Crystal	Symmetry	System	Method	Remark	Surface energy [J/m2]
Sc6Sb3AsSe2	C2/m	(010) surface, 17.7 Å film	PET-OMat-S (machine-learned potential)	-	0.8
RhPd3 (100)	I4/mmm, tetragonal	film thickness 7.7 Å	PBEsol	-	2.1
Ba2AuCu	Fm-3m	(110) surface, 5.5 Å film	HSE06	doubtful: it includes the strain energy of another functional's geometry	0.3
LaIrRhSb2 (100)	P4/nmm, tetragonal	film thickness 4.6 Å	r2SCAN	-	0.7
TiNb2Ga4	I4/mmm	(101) surface, 4.2 Å film	r2SCAN	-	1.5
Mg3Ir2RhGa3 (10-10)	P-62m, hexagonal	film thickness 6.3 Å	r2SCAN	-	1.7
SrAg2Te2 (11-20)	P-3m1, trigonal	film thickness 6.9 Å	HSE06	-	0.4
Sc5ZrRu6 (001)	Immm, orthorhombic	film thickness 13.5 Å	PET-OMAD-S (machine-learned potential)	-	2.0
IrZn8 (100)	I4/mmm, tetragonal	film thickness 8.1 Å	PBEsol	-	1.1
CaAg2SiSe4 (100)	I222, orthorhombic	film thickness 7.0 Å	rev-vdW-DF2	doubtful: it includes the strain energy of another functional's geometry	0.3
Ir4Ni5 (110)	I4/mmm, tetragonal	film thickness 22.0 Å	r2SCAN+rVV10	-	3.1
Au2SnBi	Pmmn	(100) surface, 4.4 Å film	r2SCAN+SOC	doubtful: it includes the strain energy of another functional's geometry	0.5
HfNb2C3 (10-10)	P-3m1, trigonal	film thickness 11.0 Å	LDA	doubtful: it includes the strain energy of another functional's geometry	3.9
Fe6Co (0001)	R-3m, rhombohedral	film thickness 5.7 Å	HSE06	doubtful: it includes the strain energy of another functional's geometry	2.5
IrRhNi2 (100)	I-4m2, tetragonal	film thickness 5.4 Å	LDA	doubtful: it includes the strain energy of another functional's geometry	3.3
Sc2SeS (11-20)	P6_3/mmc, hexagonal	film thickness 3.7 Å	SevenNet-l3i5 (machine-learned potential)	-	0.8
Sr4Sb2O (100)	I4mm, tetragonal	film thickness 4.9 Å	SCAN+rVV10	doubtful: it includes the strain energy of another functional's geometry	0.7
Y4Au5In (110)	P4/mmm, tetragonal	film thickness 10.0 Å	HSE06	doubtful: it includes the strain energy of another functional's geometry	0.9
Li2CaAg2P2 (11-20)	R-3m, rhombohedral	film thickness 10.6 Å	AM05	doubtful: it includes the strain energy of another functional's geometry	1.0
KNa2CrO4	I-42m	(100) surface, 5.7 Å film	r2SCAN	-	0.5
AuZn4Ga (110)	P4/mmm, tetragonal	film thickness 7.3 Å	HSE06	doubtful: it includes the strain energy of another functional's geometry	0.4
CaPdAlSi2 (100)	I-4m2, tetragonal	film thickness 4.1 Å	r2SCAN	-	1.2
Zn2SnGeAs4 (100)	I-4, tetragonal	film thickness 8.6 Å	r2SCAN	-	0.9
TaIrZn2 (110)	F-43m, cubic	film thickness 10.9 Å	WC	doubtful: it includes the strain energy of another functional's geometry	2.2